C2As2Te in P-3m1 / DFT (LDA) / density of states within about 0.4 eV of the Fermi level 0.242 states/eV per atom
Hf<sub>3</sub>Nb<sub>5</sub>N<sub>8</sub> in Pmm2, neutral vacant Nb site (site 3 of 4), cell size N<sub>atoms</sub> = 32 / DFT-PBE / density of states within about 0.4 eV of the Fermi level 0.292 states/eV per atom
YRe<sub>2</sub>GeC in Cmcm / DFT-PBEsol / density of states within about 0.4 eV of the Fermi level 0.532 states/eV per atom
NbW3S8 in Pmm2, neutral W vacancy (site 2 of 3), 24-atom cell / rev-vdW-DF2 / density of states within about 0.4 eV of the Fermi level 0.553 states/eV per atom
Si<sub>2</sub>CGe in P3m1, N-for-C substitution (site 1 of 2), 1 of 8 replaced / DFT-PBEsol / density of states within about 0.4 eV of the Fermi level 0.215 states/eV per atom
PtPdGeSi in P2<sub>1</sub>/m, Bi-for-Ge substitution, 1 of 8 replaced / DFT-PBE / density of states within about 0.4 eV of the Fermi level 0.291 states/eV per atom
ZrReSi in P31m, neutral vacant Re site, cell size N<sub>atoms</sub> = 27 / DFT-PBEsol / density of states within about 0.4 eV of the Fermi level 0.377 states/eV per atom
IrAl<sub>5</sub>Cu in P-6m2, Au-for-Al substitution (site 6 of 6), 3.33% Au-doped / PW91 / density of states within about 0.4 eV of the Fermi level 0.371 states/eV per atom
PbGe<sub>5</sub> in C2/m / r2SCAN+D3(BJ) / density of states within about 0.4 eV of the Fermi level 0.168 states/eV per atom
Ti<sub>3</sub>HfCN<sub>3</sub> in R3m, neutral vacant Ti site (site 1 of 3), 32-atom supercell at +4.5% (0001) epitaxial strain / DFT-r2SCAN / density of states within about 0.4 eV of the Fermi level 0.295 states/eV per atom
ZrNb<sub>3</sub>Si<sub>2</sub>C<sub>6</sub> in P3m1, B-for-C substitution (site 3 of 6), 1 of 18 replaced / DFT-PBE (remark: doubtful: the average over energy may be far from the value at the Fermi level itself, and can even change the other way) / density of states within about 0.4 eV of the Fermi level 0.335 states/eV per atom
nickel, substitutional In dopant, 12.5% In-doped / revTPSS / density of states within about 0.4 eV of the Fermi level 1.181 states/eV per atom / spin polarisation near the Fermi level -48.11 % / largest spin moment on one atom 0.545 μB
Fe<sub>2</sub>Ni<sub>2</sub>B<sub>3</sub> in C2/c, P-for-B substitution (10-fold site), 8.33% P-doped / DFT-PBEsol (remark: doubtful: the average over energy may be far from the value at the Fermi level itself, and can even change the other way) / density of states within about 0.4 eV of the Fermi level 0.736 states/eV per atom
rock-salt hafnium mononitride in Fm-3m, neutral O interstitial, cell size N<sub>atoms</sub> = 32 / DFT-PBEsol / density of states within about 0.4 eV of the Fermi level 0.301 states/eV per atom
Ge<sub>4</sub>Si<sub>3</sub>C in P3m1, Ga-for-Ge substitution (site 3 of 4), 1 of 16 replaced / AM05 / density of states within about 0.4 eV of the Fermi level 0.125 states/eV per atom
GeCSi<sub>6</sub> in R3, Sb-for-Ge substitution, 1 of 4 replaced / DFT-PBEsol (remark: doubtful) / density of states within about 0.4 eV of the Fermi level 0.205 states/eV per atom